(111) face of silicon with one CH3 grafted onto each outermost silicon atom, band of the rock of CH3 bonded to Si (18 modes per cell), 1.2 nm² supercell; r²SCAN+rVV10 (remark: not checked against measurements); per-cell infrared absorption intensity for light polarized normal to the surface: 0.0 km/mol